DFT results

Q: What does rev-vdW-DF2 give for MoHCp(CO)3 adsorbed on Mo(110) precovered with 1.7 (Cp) per nm² (1.75 nm² cell) (remark: this method missed its lab check on clean surfaces; an adsorbed state may be short-lived; it may split as it lands)?
A: The Ead (negative = bound) is -5.63 eV.

Q: What does rev-vdW-DF2//r2SCAN+rVV10 give for H2O2 adsorbed on hydroxylated β-Ga2O3(010), with 5.8 terminal OH and 5.8 bridging OH per nm² (coverage 0.73 per nm², intact) (remark: not checked against measurements)?
A: The energy of adsorption, negative when adsorption is favorable is -1.00 eV.

Task: estimate the rev-vdW-DF2 result for Al(CH3CH(CH2)CH3)2(acac) adsorbed on Al/Cu-terminated θ-CuAl2(101) (acac: acetylacetonate) (remark: this method missed its lab check).
Answer: Ead (negative = bound) -1.21 eV and ΔE_form (ref. Al(s), CH4(g), H2O(g), H2(g)) 7.34 eV

Q: What does RPBE-D3//r2SCAN+rVV10 give for octafluorocyclobutane adsorbed on Ge(100)-(2×1), with one H on each dimer atom (coverage 0.78 per nm², intact) (remark: not checked against measurements)?
A: The energy of adsorption, negative when adsorption is favorable is -0.16 eV.